| formula | case | theory | d_avg(V–Cl) [Å] | average V–O(oxo) bond length [Å] | average V–O distance to the coordinated water molecules [Å] | total number of HBs donated to the outer solvating waters | number of hydrogen bonds accepted from outer-sphere water molecules |
|---|---|---|---|---|---|---|---|
| aqueous [VOCl2(H2O)3]⁺ | octahedral, singlet | B3LYP-D4/C-PCM with 12 explicit outer waters | 2.269 | 1.565 | 2.056 | 6 | 1 |